Q: What does HISS give for substitutional silver on the hafnium site in monoclinic hafnium oxide (net spin 1 μB at charge 0 and 0 μB at charge -1) (remark: one charge is never the lowest (negative U); the host also self-traps holes; from an extrapolated curve; such barriers missed their lab check, and real ones can be far lower)?
A: The ΔEb for hole capture, q = -1 (classical, from potential energy curves along the configuration coordinate) is 0.01 eV.

Task: estimate the HSE result for interstitial C in beta-Si3N4 (P63/m) (net spin 1 μB at charge -1 and 0 μB at charge -2, in a metastable form at charge -1) (remark: from an extrapolated curve; such barriers missed their lab check, and real ones can be far lower).
Answer: ΔEb for hole capture, q = -2 (classical, from potential energy curves along the configuration coordinate) 0.88 eV

Task: estimate the HSE result for a substitutional manganese atom in diamond-cubic germanium (Fd-3m, cubic) (net spin 4 μB at charge -1 and 5 μB at charge -2) (remark: from an extrapolated curve; such barriers missed their lab check, and real ones can be far lower).
Answer: ΔEb for hole capture, q = -2 (classical, from potential energy curves along the configuration coordinate) 0.72 eV

Q: What does DD-r²SCAN give for the gallium self-interstitial in IGZO (P2/m, monoclinic) (with its cations ordered, net spin 1 μB at charge +2 and 0 μB at charge +1, in a metastable form at charge +1) (remark: one charge is never the lowest (negative U); the same atoms are lower as another defect; such barriers missed their lab check, and real ones can be far lower)?
A: The classical electron capture barrier at charge +2 from the configuration coordinate diagram is 0.00 eV, the Marcus barrier for electron capture in charge state +2 is 0.01 eV, the ΔEb for hole capture, q = +1 (classical, from potential energy curves along the configuration coordinate) is 1.40 eV and the non-radiative hole-capture barrier by Marcus theory, starting from charge state +1 is 1.86 eV.